Calculated properties

HSE06 on r²SCAN geometries gives an O atom (bonded to 3 In and 1 Zn; 3.89 Å from the defect) at an O vacancy holding one H (charge +1; as H on metal; the missing O was bonded to 4 In; nearest metals In at 2.2 Å, In at 2.3 Å, In at 2.5 Å, In at 2.7 Å and Zn at 2.9 Å) in amorphous In-Zn oxide (In:Zn = 5:1) (remark: such values missed their lab check; a learned potential made the glass) a ¹⁷O quadrupole coupling constant (C_Q) of 1.98 MHz.

LAK on r²SCAN geometries gives an O atom (bonded to 1 In and 2 Ga; 3.31 Å from the defect) at an O vacancy (charge +2; the missing O was bonded to 1 In and 2 Ga; nearest metals Ga at 1.7 Å, Ga at 1.8 Å, In at 2.1 Å, Ga at 3.0 Å and Ga at 3.2 Å) in amorphous In-Ga oxide (In:Ga = 1:1) (remark: such values missed their lab check; a learned potential made the glass) a ¹⁷O quadrupole coupling constant (C_Q) of 5.20 MHz.

r²SCAN predicts that an O atom (bonded to 1 Ga and 2 Zn; 2.80 Å from the defect) at an O vacancy (charge +2; the missing O was bonded to 2 In, 1 Ga and 1 Zn; nearest metals Ga at 2.1 Å, Zn at 2.4 Å, In at 2.4 Å, In at 2.6 Å and Ga at 3.2 Å) in non-crystalline In–Ga–Zn oxide with [In]:[Ga]:[Zn] = 2:1:2 (remark: such values missed their lab check; a learned potential made the glass) has a ¹⁷O quadrupole coupling constant (C_Q) of 5.13 MHz and an EFG asymmetry parameter η of 0.73.

LAK on r²SCAN geometries predicts that an O atom (bonded to 2 Ga and 1 Zn; 3.95 Å from the defect) at interstitial H (charge -1; as a hydroxyl; nearest metals Ga at 2.4 Å, Ga at 2.4 Å, Ga at 2.5 Å, In at 2.7 Å and In at 2.9 Å) in amorphous In-Ga-Zn oxide (In:Ga:Zn = 1:4:1) (remark: such values missed their lab check; a learned potential made the glass; metals trap two of the electrons, and in HSE06 such forms are almost never as stable as charge +1; includes a lasting rearrangement of the glass; the sign means little, as η is near 1) has a ¹⁷O quadrupole coupling constant (C_Q) of -5.38 MHz.

r²SCAN with semicore states gives an O atom (bonded to 3 In and 1 Zn at 1.99 to 2.28 Å) in non-crystalline In–Ga–Zn oxide with [In]:[Ga]:[Zn] = 2:1:1 (quenched structure 6, no defects) (remark: such values missed their lab check; a learned potential made the glass) a ¹⁷O quadrupole coupling constant (C_Q) of -2.23 MHz.

r²SCAN predicts that an O atom (bonded to 2 In, 1 Ga and 1 Zn; 3.23 Å from the defect) at interstitial H (charge -1; as a hydroxyl; nearest metals Ga at 2.3 Å, In at 2.6 Å, In at 2.7 Å, Ga at 2.7 Å and In at 2.9 Å) in non-crystalline In–Ga–Zn oxide with [In]:[Ga]:[Zn] = 2:2:1 (remark: such values missed their lab check; a learned potential made the glass; the structure isn't a minimum in HSE06; metals trap two of the electrons, and in HSE06 such forms are almost never as stable as charge +1) has a ¹⁷O quadrupole coupling constant (C_Q) of 2.33 MHz and an EFG asymmetry parameter η of 0.13.

r²SCAN gives an O atom (bonded to 1 In, 1 Ga and 1 Zn; 2.87 Å from the defect) at an O vacancy holding one H (charge -1; as H on metal; the missing O was bonded to 1 In and 2 Ga; nearest metals In at 1.6 Å, Ga at 1.7 Å, Ga at 2.0 Å, Zn at 3.4 Å and In at 3.8 Å) in amorphous In-Ga-Zn oxide (In:Ga:Zn = 1:2:1) (remark: such values missed their lab check; a learned potential made the glass; metals trap two of the electrons, and in HSE06 such forms are almost never as stable as charge +1) a ¹⁷O quadrupole coupling constant (C_Q) of 6.10 MHz and an EFG asymmetry parameter η of 0.27.

r²SCAN gives an O atom (bonded to 2 In, 1 Ga and 1 Zn; to 1 In, 1 Ga and 1 Zn without the defect; 3.95 Å from the defect) at interstitial H (charge +1; as a hydroxyl; nearest metals Zn at 2.4 Å, Zn at 2.6 Å, In at 2.7 Å, Ga at 3.0 Å and In at 3.0 Å) in a-InGaZnO₄ (cooling rate 270 K/ps) (remark: such values missed their lab check; a learned potential made the glass; includes a lasting rearrangement of the glass) a ¹⁷O quadrupole coupling constant (C_Q) of 3.75 MHz and an EFG asymmetry parameter η of 0.13.